Calculated properties

Calculations on Au2SnF8(01-1) surface [#2] with r²SCAN+rVV10 yield a surface energy per unit area of 0.19 J/m^2.

With r²SCAN, we obtain for the (100) surface plane of paulmooreite (Pb2As2O5) a surface energy per unit area of 0.17 J/m^2.

Calculations on Ti4C3(311) surface [#12] with r²SCAN+rVV10 yield a surface energy per unit area of 2.64 J/m^2.

With r²SCAN, we obtain for Ti2TcSi6(100) surface [#21] a surface energy per unit area of 1.86 J/m^2.